Crystal	Space group	Case	Theory	Remark	d(Ru–Si) of the most stretched bond at tensile strain ε = 7.5% [angstrom]	d(Ru–Si) of the most stretched bond at tensile strain ε = 10% [angstrom]	d(Ru–Si) of the most stretched bond at tensile strain ε = 12.5% [angstrom]	d(Ru–Si) of the most stretched bond at tensile strain ε = 15% [angstrom]	d(Ru–Si) of the most stretched bond at tensile strain ε = 17.5% [angstrom]	d(Ru–Si) of the most stretched bond at tensile strain ε = 20% [angstrom]
RuSi (ruthenium monosilicide)	Pm-3m	stretched along [221], otherwise unconstrained	r²SCAN	past the first instability in r2SCAN	2.710	2.775	2.841	2.908	2.975	3.043